| formula | case | functional | remark | ΔE for filling V_O with ½Cl2 (q = 0 → +1, EF = E_CBM, negative if favorable) [eV] | ΔE for filling V_O with ½Cl2 (q = +2 → +1, EF = E_CBM, negative if favorable) [eV] |
|---|---|---|---|---|---|
| substitutional chlorine impurity (Cl_O) in amorphous InGaZnO4 prepared by melt quenching at 3 K/ps | on O site, pre-defect bond distances 1.98 Å to Zn and 2.15/2.17/2.19 Å to In | DD-PBE0 | a learned potential made the glass; not checked against measurements; one site in one model | -1.56 | -1.74 |